We ran r2SCAN+rVV10 on the (010) surface of GaAl2P3 in Cc and found that its E_vac − E_VBM is 5.9 eV.
We ran r2SCAN+rVV10 on TaNbMo in Fmm2, no. 42 and found that its volume per atom is 17 Å^3/atom.